First-principles data

| compound | space group | system | theory | lowest optical phonon frequency at Γ (imaginary shown as negative) [1/cm] |
|---|---|---|---|---|
| Zr2AlC | P63/mmc | on the lattice of Nb2AlC | DFT-PBEsol | 81.44 |